Calculated properties

At the PBEsol on r2SCAN geometries level, an extra Ge atom in OSG (SiCOH) with a methyl group on every Si (charge state 0, averaged over the lowest-energy site in each cell) (remark: not checked against measurements; the glass is a bond-switching model) shows an incorporation energy with respect to bulk Ge of 1.93 eV and an E$_{sol}$ (ref. free Ge atom) of -2.22 eV.
According to PBEsol on r2SCAN geometries, interstitial Sn in ZrB2 (space group P6/mmm) (remark: not checked against measurements; may not be converged with the cell's size; it pushes an atom of B off its site) has a heat of solution of Sn from bulk tin of 11.90 eV.
At the DD-PBE0 on r2SCAN geometries level, an Rh atom dissolved interstitially in amorphous ZnSnO$_3$ (q = -1, midgap Fermi level, mean over the most stable site in each supercell) (remark: not checked against measurements; a learned potential made the glass; charge or spin leaves the guest in some cells; an electronic state is unsure) shows an E$_{sol}$ (ref. free Rh atom) of -1.31 eV.
According to optB86b-vdW on r2SCAN geometries, a Cd$_\text{C}$ center in Mo$_2$C (dimolybdenum carbide) (space group Pbcn) (remark: not checked against measurements) has a solution energy of Cd relative to bulk Cd and diamond of 7.75 eV.
According to r2SCAN, an Bi atom dissolved interstitially in amorphous Hf$_{41}$Si$_{11}$N$_{48}$ (relaxed from the largest voids, site-averaged) (remark: not checked against measurements; a learned potential made the glass) has an incorporation energy with respect to bulk Bi of 1.98 eV.
According to r2SCAN, a Cu$_\text{Pd}$ center in Pd$_2$Si (palladium silicide) (space group P-62m) (lowest-energy inequivalent site) (remark: not checked against measurements) has a heat of solution of copper (references: bulk Cu and bulk Pd) of 0.87 eV.
According to r2SCAN, an Ru atom dissolved interstitially in amorphous Ta$_{50}$N$_{32}$O$_{18}$ (relaxed from the largest voids, site-averaged) (remark: not checked against measurements; a learned potential made the glass; an estimate, as the glass settled further at some sites; the glass settled further at some sites) has an incorporation energy with respect to bulk Ru of 0.69 eV.
At the optB86b-vdW on r2SCAN geometries level, a Ga$_\text{Os}$ center in OsAl (space group Pm-3m) (chemical potentials bounded by the elemental phases or spontaneous vacancy formation, competing compounds not considered) (remark: not checked against measurements) shows a heat of solution of bulk gallium at the Os-rich limit of 0.45 eV and a heat of solution of bulk gallium at the Al-rich limit of -0.28 eV.
According to DD-PBE0 on r2SCAN geometries, an Ir atom dissolved interstitially in amorphous HfAl$_2$O$_5$ (q = -1, midgap Fermi level, mean over the most stable site in each supercell) (remark: not checked against measurements; a learned potential made the glass; the glass settled further in some cells) has an E$_{sol}$ (ref. free Ir atom) of -1.90 eV.
At the optB86b-vdW on r2SCAN geometries level, Mn on Al's site in Ni2Al3 (space group P-3m1) (the lowest of the inequivalent sites) (remark: not checked against measurements) shows a heat of solution of manganese (references: bulk Mn and bulk Al) of 1.51 eV.
According to PBEsol on r2SCAN geometries, interstitial Cd in Nb2N (space group P-31m) (remark: not checked against measurements) has a heat of solution of Cd from bulk cadmium of 7.42 eV.
At the r2SCAN level, an Nb atom dissolved interstitially in amorphous Ta$_{50}$N$_{32}$O$_{18}$ (relaxed from the largest voids, site-averaged) (remark: not checked against measurements; a learned potential made the glass; the glass settled further at some sites) shows an incorporation energy with respect to bulk Nb of 0.43 eV.
At the r2SCAN level, an Ag$_\text{O}$ center in IrO$_2$ (iridium oxide) (space group P4$_2$/mnm) (chemical potentials bounded by the elemental phases or spontaneous vacancy formation, competing compounds not considered) (remark: not checked against measurements) shows a heat of solution of bulk silver at the Ir-rich limit of 5.41 eV and a heat of solution of bulk silver at the O-rich limit of 6.84 eV.
At the PBEsol on rescaled r2SCAN geometries level, P bound to the N vacancy in MoN (molybdenum mononitride) (space group Pnma) (P coordinated by 6 Mo and 6 N, vacancy formation energy included, P referenced to P2 gas and removed N to elemental N) (remark: not checked against measurements; the defect's cell may have distorted, which slightly raises its energy) shows a dissolution energy neglecting zero-point vibrations of 1.48 eV and an energy of solution corrected for zero-point vibrations using r2SCAN frequencies of 1.54 eV.
At the PBEsol on r2SCAN geometries level, a Li$_\text{V}$ center in V$_2$N (divanadium nitride) (space group P-31m) (chemical potentials bounded by the elemental phases or spontaneous vacancy formation, competing compounds not considered) (remark: not checked against measurements) shows a heat of solution of bulk lithium at the V-rich limit of 1.35 eV and a heat of solution of bulk lithium at the N-rich limit of -0.33 eV.
According to PBEsol on r2SCAN geometries, a Pt$_\text{Ta}$ center in Ta$_2$C (tantalum hemicarbide) (space group P-3m1) (chemical potentials bounded by the elemental phases or spontaneous vacancy formation, competing compounds not considered) (remark: not checked against measurements) has a heat of solution of bulk platinum at the Ta-rich limit of 2.14 eV and a heat of solution of bulk platinum at the C-rich limit of 1.15 eV.
According to DD-PBE0 on r2SCAN geometries, a single Rh interstitial in amorphous SiOₓ, x = 1.75 (charge state 0, averaged over the lowest-energy site in each cell) (remark: not checked against measurements; the glass is a bond-switching model) has an E$_{sol}$ (ref. free Rh atom) of -1.63 eV.
At the r2SCAN level, a Bi$_\text{Ti}$ center in Ti$_2$AlN (space group P6$_3$/mmc) (remark: not checked against measurements) shows a heat of solution of bismuth (references: bulk Bi and bulk Ti) of 4.88 eV.
According to PBE0-D3(BJ) on r2SCAN+rVV10 geometries, one He atom in Y$_2$Si$_2$O$_7$ in the amorphous state (lowest-energy interstitial site of one cell, centre 2.51 Å from the nearest pristine host atom, shortest contact with the host He···O 2.54 Å) (remark: not checked against measurements; a learned potential made the glass) has a binding energy of the dissolved species in the host (free gas as zero, negative if bound) of 0.06 eV.
According to r2SCAN, a Mn$_\text{Si}$ center in RhSi (rhodium silicide) (space group Pnma) (chemical potentials bounded by the elemental phases or spontaneous vacancy formation, competing compounds not considered) (remark: not checked against measurements) has a heat of solution of bulk manganese at the Rh-rich limit of 0.26 eV and a heat of solution of bulk manganese at the Si-rich limit of 1.95 eV.
At the r2SCAN level, an extra Ag atom in phosphosilicate glass with one P to eight Si (charge +1, Fermi level at mid-gap, mean over cells' lowest sites) (remark: not checked against measurements; the glass is a bond-switching model) shows an incorporation energy with respect to bulk Ag of 1.28 eV and an E$_{sol}$ (ref. free Ag atom) of -1.60 eV.
At the PBEsol on r2SCAN geometries level, an Os$_\text{Al}$ center in Mo$_3$Al (space group Pm-3n) (chemical potentials bounded by the elemental phases or spontaneous vacancy formation, competing compounds not considered) (remark: not checked against measurements) shows a heat of solution of bulk osmium at the Mo-rich limit of 0.60 eV and a heat of solution of bulk osmium at the Al-rich limit of 1.56 eV.
According to DD-PBE0 on r2SCAN geometries, an extra Pd atom in hydrogenated amorphous silicon nitride (SiN:H) with 20% H (charge +1, Fermi level at mid-gap, mean over cells' lowest sites) (remark: not checked against measurements; the glass is a bond-switching model) has an E$_{sol}$ (ref. free Pd atom) of -1.39 eV.
At the r2SCAN level, Cl bound to the Ru vacancy in RuO$_2$ (ruthenium dioxide) (space group P4$_2$/mnm) (Ru vacancy creation plus Cl insertion beside 1 O, chemical potentials set by Cl$_2$ gas and pure ruthenium) (remark: not checked against measurements; run without spin, though r2SCAN would give the crystal moments) shows a dissolution energy neglecting zero-point vibrations of 5.74 eV and a ZPE-corrected solution energy of 5.78 eV.
According to PBEsol on rescaled r2SCAN geometries, S bound to the W vacancy in WN (tungsten mononitride) (space group Pm-3m) (S at W vacancy, 3 W and 3 N neighbours, host N displaced off lattice sites, vacancy formation included, S from H$_2$S releasing H$_2$, elemental W reference) (remark: not checked against measurements) has a dissolution energy neglecting zero-point vibrations of 3.85 eV and an energy of solution corrected for zero-point vibrations using r2SCAN frequencies of 3.79 eV.
At the DD-PBE0 on r2SCAN geometries level, an extra Co atom in methyl-doped organosilicate glass (SiCOH) at one CH3 to three Si (charge state 0, averaged over the lowest-energy site in each cell) (remark: not checked against measurements; the glass is a bond-switching model) shows an E$_{sol}$ (ref. free Co atom) of -0.24 eV.
According to r2SCAN, an extra Be atom in hydrogenated amorphous silicon nitride (SiN:H) with 20% H (charge 0, mean over cells' lowest sites) (remark: not checked against measurements; the glass is a bond-switching model; the glass settled further in some cells; the guest binds to a flaw of the glass in some cells) has an incorporation energy with respect to bulk Be of -1.40 eV and an E$_{sol}$ (ref. free Be atom) of -5.20 eV.
At the PBEsol on r2SCAN geometries level, an Ta atom dissolved interstitially in amorphous Pd$_{80}$Si$_{20}$ (relaxed from the largest voids, site-averaged) (remark: not checked against measurements; a learned potential made the glass) shows an incorporation energy with respect to bulk Ta of -0.48 eV.
According to RPBE on r2SCAN geometries, a Bi$_\text{Si}$ center in NiSi (nickel monosilicide) (space group Pnma) (chemical potentials bounded by the elemental phases or spontaneous vacancy formation, competing compounds not considered) (remark: not checked against measurements) has a heat of solution of bulk bismuth at the Ni-rich limit of 1.84 eV and a heat of solution of bulk bismuth at the Si-rich limit of 2.77 eV.
At the RPBE on r2SCAN geometries level, Cd on Al's site in PtAl2 (space group Fm-3m) (rich limits set by the pure elements or spontaneous vacancies, ignoring other compounds) (remark: not checked against measurements) shows a heat of solution of bulk cadmium at the Pt-rich limit of -0.04 eV and a heat of solution of bulk cadmium at the Al-rich limit of 1.28 eV.
At the r2SCAN level, a Ti$_\text{Mo}$ center in Mo$_3$Si (trimolybdenum silicide) (space group Pm-3n) (remark: not checked against measurements) shows a heat of solution of titanium (references: bulk Ti and bulk Mo) of -0.94 eV.
At the PBEsol on rescaled r2SCAN geometries level, O bound to the Si vacancy in CoSi$_2$ (cobalt disilicide) (space group Fm-3m) (O with 1 Si and 2 Co neighbors, including Si vacancy formation, chemical potentials from gaseous O$_2$ for O and the pure element for Si) (remark: not checked against measurements) shows a dissolution energy neglecting zero-point vibrations of 1.06 eV and an energy of solution corrected for zero-point vibrations using r2SCAN frequencies of 1.10 eV.